Simulation summary

When cubic perovskite CsHgF3 is calculated with DFT-r2SCAN, the CBM effective mass is 0.35 m_e. We ran SCAN on cubic BAs in F-43m and found that its CBM effective mass is 0.29 m_e.